At the MS1 level, As1 Er1 P1 Pd1 in P4/nmm shows a net magnetization of 0.64 Bohr magnetons per atom. According to PET-OMat-S (machine-learned potential), O8 Si2 Ti1 W1 in Imm2 (1/1 superlattice) has a volume of 9.8 Å³/atom.